{"compound": "α-cristobalite SiO2(101) with a single-silanol density of 4.9 nm⁻²", "system": "band of the antisymmetric C-H stretch of CH3 bonded to Si (6 modes per cell) at the reacting site before the step O-SiMe3* + SiCl4 → O-SiCl3* + SiMe3Cl (earlier: SiMe3(NMe2) binds at O-H and loses NMe2 as HNMe2), 1.6 nm² supercell", "method": "GGA-PBEsol", "mean length of the stretching bonds [Å]": 1.104}
{"compound": "a-InGaZnO4 with 6.9 surface OH sites per nm²", "system": "band of the O-H stretch of OH bonded to Ga and In (mixed with the O-H stretch of OH bonded to two Zn; one mode per cell) at the reacting site after the step O-H* + O-SiH3* → (O)2SiH2* + H2 (earlier: SiH3(NiPr2) binds at O-H and loses NiPr2 as HNiPr2), 1.2 nm² supercell", "method": "GGA-PBEsol", "remark": "one small patch, and a learned potential made the glass; the product may have lower forms", "mean length of the stretching bonds [Å]": 0.975}
{"compound": "Si(001)-2×1 with adsorbed H on all spectator sites", "system": "band of the symmetric Ge-Si stretch of Si bonded to two Cl and two Ge (mixed with the symmetric Si-Cl stretch of Cl bonded to Si; one mode per cell) at the reacting site after the step SiCl2(g) → SiCl2* (at the two atoms of one dimer (bare Ge and bare Ge)), 2.4 nm² supercell", "method": "GGA-PBEsol", "remark": "the product may have lower forms", "mean length of the stretching bonds [Å]": 2.352}
{"compound": "NH2/NH-terminated β-Si3N4(0001) (6.0 NH2 nm⁻², 6.0 NH nm⁻²)", "system": "band of the symmetric N-H stretch of weakly hydrogen-bonded NH2 bonded to Hf and Si (the higher in wavenumber of 2 such; one mode per cell) at the reacting site after the step N-HfCl2(NH2)* + NH3 → N-HfCl(NH2)2* + HCl (earlier: HfCl4 binds at N-H and loses Cl as HCl, then NH3 replaces the grafted group's Cl with NH2, releasing HCl), 1.5 nm² supercell", "method": "GGA-PBEsol", "remark": "the product may have lower forms", "mean length of the stretching bonds [Å]": 1.022}
{"compound": "clean Ru(0001)", "system": "band of the C-H stretch of CH bonded to two C and two Ru (2 modes per cell) at the reacting site after the step RuCp2 → C10H9Ru* + H* (RuCp2 dissociates at a C-H bond of a ring), 1.0 nm² supercell", "method": "r2SCAN+rVV10", "remark": "the product may have lower forms", "mean length of the stretching bonds [Å]": 1.086, "Cartesian force constant between the bond's two atoms (along the bond) [eV/Å²]": 31.9}